α-cristobalite SiO2(101) terminated by 4.9 non-geminal single silanol groups per nm², reaction O-Sn(NMe2)3* + O3 → O-Sn(NMe2)2(NMeCH2-OOOH)* (oxidant's insertion; following O-H* + Sn(NMe2)4 → O-Sn(NMe2)3* + HNMe2; the grafted Sn is bonded to one O of the surface), 1.63 nm² supercell by RPBE//r2SCAN+rVV10 (remark: not checked against measurements; a higher saddle may lie on the way; a lower path may exist; an electron probably moves on adsorption; one determinant describes ozone poorly; the surface has already gained unpaired spins) => activation barrier relative to the adsorbed state 0.06 eV, effective energy barrier (largest climb from any state to any later state on the path) 0.26 eV